Crystal; Space group; Theory; Result; experimental value
MgAg3; P63/mmc; r2SCAN meta-GGA; "density 8.27 g/cm³; energy above competing phases -6 meV/atom; cohesive energy 2.71 eV/atom; states at Fermi level 0.24 per eV per atom"; -
BeAlB; F-43m; r2SCAN meta-GGA; "density 2.56 g/cm³; energy above competing phases -31 meV/atom; cohesive energy 4.61 eV/atom; states at Fermi level 0.01 per eV per atom"; -
CaWP2; P63/mmc, #194; r2SCAN+rVV10; "density 6.61 g/cm³; energy above competing phases 58 meV/atom; cohesive energy 5.24 eV/atom; states at Fermi level 0.07 per eV per atom"; -
CsCdSb; P213, #198; r2SCAN meta-GGA; "density 5.05 g/cm³; energy above competing phases 52 meV/atom; cohesive energy 1.91 eV/atom"; -
PtInAl; R-3m, #166; r2SCAN meta-GGA; "density 9.55 g/cm³; energy above competing phases 47 meV/atom; cohesive energy 4.65 eV/atom; states at Fermi level 0.37 per eV per atom"; -
KRuAs; P4/nmm, #129; r2SCAN meta-GGA; "density 4.00 g/cm³; energy above competing phases -23 meV/atom; cohesive energy 3.81 eV/atom; states at Fermi level 0.42 per eV per atom"; -
ThBe2Sn2; P-3m1; r2SCAN meta-GGA; "density 7.52 g/cm³; energy above competing phases 262 meV/atom; cohesive energy 4.12 eV/atom; states at Fermi level 0.18 per eV per atom"; -
Na3Hg6Sn4F23; P1, #1; r2SCAN meta-GGA; "density 5.87 g/cm³; energy above competing phases 33 meV/atom; cohesive energy 3.42 eV/atom"; -
BiSbO3; P41; GGA-PBEsol; density 8.15 g/cm³; -
Ca2AuPBr2; P63/mmc; r2SCAN meta-GGA; "density 4.71 g/cm³; energy above competing phases 18 meV/atom; cohesive energy 3.92 eV/atom; states at Fermi level 0.01 per eV per atom"; -
BaRu2P2; I4/mmm, #139; r2SCAN meta-GGA; "density 6.69 g/cm³; energy above competing phases -241 meV/atom; cohesive energy 5.36 eV/atom; states at Fermi level 0.33 per eV per atom"; -
ZrRhP; Pnma, #62; r2SCAN meta-GGA; "density 8.15 g/cm³; energy above competing phases -199 meV/atom; cohesive energy 6.23 eV/atom; states at Fermi level 0.08 per eV per atom"; -
ThHg2; P6/mmm, #191; r2SCAN meta-GGA; "density 13.96 g/cm³; energy above competing phases 28 meV/atom; cohesive energy 2.62 eV/atom; states at Fermi level 0.66 per eV per atom"; -
Ba2PbO3; P-1, #2; r2SCAN+rVV10; "density 7.31 g/cm³; energy above competing phases 21 meV/atom; cohesive energy 5.03 eV/atom"; -
KTl2; P63/mmc, #194; r2SCAN meta-GGA; "density 7.35 g/cm³; energy above competing phases 20 meV/atom; cohesive energy 1.83 eV/atom; states at Fermi level 0.49 per eV per atom"; -
Co3B; Pnma, #62; r2SCAN meta-GGA; "density 8.43 g/cm³; energy above competing phases 36 meV/atom; cohesive energy 5.20 eV/atom; states at Fermi level 0.78 per eV per atom"; density 8.13 g/cm³ (orthorhombic)
MgRh4Ir4; P-3m1; r2SCAN meta-GGA; "density 15.81 g/cm³; energy above competing phases 6 meV/atom; cohesive energy 5.92 eV/atom; states at Fermi level 0.82 per eV per atom"; -
LuIrC; P4/mmm; r2SCAN+rVV10; "density 13.65 g/cm³; energy above competing phases 105 meV/atom; cohesive energy 7.20 eV/atom; states at Fermi level 0.39 per eV per atom"; -
Li4Be2GeSi; P-6m2; r2SCAN meta-GGA; "density 2.15 g/cm³; cohesive energy 2.99 eV/atom; states at Fermi level 0.11 per eV per atom"; -
HgSiSe3; P21, #4; r2SCAN+rVV10; "density 5.79 g/cm³; energy above competing phases 36 meV/atom; cohesive energy 3.11 eV/atom"; -
As2SO6; C2, #5; r2SCAN+D4; "density 3.63 g/cm³; energy above competing phases 25 meV/atom"; -
YSn2; Cmmm, #65; r2SCAN meta-GGA; "density 6.85 g/cm³; energy above competing phases 25 meV/atom; cohesive energy 4.16 eV/atom; states at Fermi level 0.36 per eV per atom"; -
Cs2O; P-31m, #162; r2SCAN+rVV10; "density 4.88 g/cm³; energy above competing phases 87 meV/atom; cohesive energy 2.58 eV/atom"; "Cs2O (anti-CdCl2 type, R-3m): density 4.6 g/cm³ (powder, directly observed, not X-ray density); Cs2O (hexagonal, R-3m): cohesive energy 2.4995 eV per atom (0 K)"
SrTeO3; Ama2, #40; BEEF-vdW; density 4.96 g/cm³; SrTeO3 (phase not stated): density 4.82 g/cm³
RbPdH3; I4/mcm, #140; r2SCAN meta-GGA; "density 4.52 g/cm³; energy above competing phases 102 meV/atom; cohesive energy 2.54 eV/atom"; -
Li2CrO2F; P-3m1, #164; r2SCAN+U; "density 3.79 g/cm³; energy above competing phases 2 meV/atom"; -
YBiF6; Amm2; r2SCAN meta-GGA; "density 6.72 g/cm³; energy above competing phases 30 meV/atom; cohesive energy 4.98 eV/atom"; -
Mo2TeSe3; P3m1; optB86b-vdW; "density 7.12 g/cm³; energy above competing phases 19 meV/atom"; -
TlI-type SnS; -; r2SCAN+rVV10; "density 5.25 g/cm³; energy above competing phases 23 meV/atom; cohesive energy 3.77 eV/atom"; "SnS (Pnma): cohesive energy 682 kJ/mol (heats of formation); SnS (orthorhombic, Pnma): density 5.22 g/cm³ (298 K)"
Sn3SeS2; P31, #144; r2SCAN meta-GGA; "density 5.23 g/cm³; energy above competing phases 76 meV/atom; cohesive energy 3.44 eV/atom"; -
LiFeSb; F-43m, #216; r2SCAN meta-GGA; "density 5.26 g/cm³; cohesive energy 2.98 eV/atom; states at Fermi level 0.567 per eV per atom"; -
Y2C2S; C2/m, #12; r2SCAN meta-GGA; "density 4.59 g/cm³; energy above competing phases 7 meV/atom; cohesive energy 6.51 eV/atom; states at Fermi level 0.25 per eV per atom"; -